Within Boltzmann equation in r²SCAN, Lu2MoO6 in C2/c is found to have a relative coherence contribution to the lattice thermal conductivity at room temperature (BTE, r2SCAN) of 21.45 %, a highest-to-lowest directional ratio of lattice thermal conductivity κl at room temperature obtained by solving the BTE with r2SCAN force constants of 1.44, a r2SCAN BTE phonon thermal conductivity κph in the direction of poorest heat conduction at room temperature of 2.21 W/(m·K), an average relative linewidth ⟨Γ/ω⟩ at room temperature from the r2SCAN phonon Boltzmann equation of 2.58 % and an average κL at room temperature (BTE, r2SCAN) of 2.60 W/(m·K).

TmZn3 in Pnma was studied in DFT (r2SCAN), where its bandwidth of hyperbolic dispersion equals 0.00 eV, its chroma equals 2, its lightness L* equals 79.3, its redness (a*) equals 2, its b* (yellowness/blueness) equals 0.0 and its minimum principal-axis plasma energy ħω_p,min equals 3.29 eV.

Within a photodiode's simulation (drift-diffusion, with HSE06's gap and AMSET on r²SCAN's bands), Sr2ThO4 in Pbam, orthorhombic (remark: for evenly absorbed light, since the calculation absorbs none) is found to have a photodiode cut-off frequency of 1.39 GHz and a saturation photocurrent density of 667.7 A/cm².

Within DFT (r2SCAN), beta-HgS in F-43m is found to have a total magnetic moment per atom of 0.00 μB/atom.

Within DFT (r2SCAN), La3HgO2 in Immm, orthorhombic is found to have a K0 of 83 GPa.

As measured, Ca2Al2O5 (Ima2) has a density of 3480 kg/m³, or 3.48 g/cm³ (orthorhombic, prepared at 2500 MPa, X-ray density). brownmillerite dicalcium aluminate was studied in hybrid DFT (HSE06), where its calculated direct band gap equals 5.34 eV, its mass density equals 3.50 g/cc and its decomposition energy (negative if stable) equals 13 meV per atom.

Within r²SCAN+rVV10, HfZr2Se6 in P-3m1, trigonal is found to have a total magnetic moment per atom of 0.00 μB/atom.

Within DFT (PBEsol), a (001)-oriented surface of Ti2CuSb3 in P-4m2, tetragonal is found to have a vacuum work function of 4.44 eV.